MnS (manganese(II) sulfide) in Cmc2<sub>1</sub>; HSE06; calculated widest band gap in the vicinity of the Fermi level: 3.709 eV; calculated energy gap between occupied and unoccupied states: 3.709 eV; maximum site-projected spin moment: 4.209 μB; vs experiment: MnS (α, Fm-3m): ordered moment = 5 μB (for Mn, low temperature, neutron diffraction)
RbC2N3 in Pbcm, (100) surface, 8.6 Å film; PW91; IP: 6.29 eV
Ba2Sr2IrRhO8 in Amm2; r2SCAN+rVV10 (remark: doubtful: the cell and its end members may not have kept one structure); enthalpy of mixing ΔH<sub>mix</sub> from the I4mm end members BaSrIrO<sub>4</sub> and BaSrRhO<sub>4</sub>: -13.06 meV/atom
Sn (tin) in P6<sub>3</sub>/mmc, (0001)-oriented surface, 7.7 Å film, hydrogen-capped; PBE+D3(BJ); IP: 4.60 eV